monoclinic lanthanum tantalate, La-site Cd (CdLa), 1 in 4 by DFT-LDA => net spin moment of the cell 0.999 μB, largest spin moment on one atom 0.368 μB
CsScGeBr6 (P312, trigonal) by PET-OMat-S (machine-learned potential) => volume 41 Å³ per atom
La4Ge3 (I-43d, cubic), Ge-site Si (SiGe), 1 in 12 by r2SCAN meta-GGA => lattice constant a 9.390 Å, mean distance from the doped site to its 8 nearest neighbours 3.251 Å, change in volume per atom -0.171 %
Co3PdNi2(11-20) (P-6m2, hexagonal), 5.1 Å film by HSE06 hybrid DFT (remark: doubtful: the run may have ended in a false, metastable or unconverged electronic or spin state) => net magnetic moment 1.4 μB per atom